Simulation summary

TaTiW2 in F-43m by PBEsol (remark: without LO-TO splitting) → highest optical phonon frequency at Γ 266 1/cm
Ti₃HfO₈ in P2, (001)-plane biaxial strain: +1.5% by PBE → energy relative to the unstrained structure 4.386 meV atom⁻¹, mean in-plane stress σ_∥ (positive = tensile) 4.431 GPa
Al₃Ga₂InAs₆ in Pm, [010], [001] shear strain component = +3% by PBEsol → energy relative to the unstrained structure 2.203 meV atom⁻¹, shear stress 0.994 GPa
CdPbSe₂ in R3m by revPBE → direction-averaged hole mass m_h (harmonic mean) 0.776 m₀
GaScSb₂ in P3m1 by PBEsol → ΔH_f -0.21 eV/atom
Ti₃SnN₄Cl₄ in Cmm2 by PET-OMat-S+D3(BJ) (machine-learned potential) → frequency of the lowest Γ-point optical mode (negative values denote imaginary frequencies) 84.41 1/cm
Zn₃HgSe₂Te₂ in Pmm2 by WC (remark: doubtful: the gap is so narrow that the bands may be inverted) → CBM effective mass 0.04 m₀
tetragonal rutile stannic oxide by PBEsol (remark: without LO-TO splitting) → highest optical phonon frequency at Γ 733 1/cm; vs lab value: highest zone-centre phonon 776 cm⁻¹ (rutile, single crystal, B2g, Raman)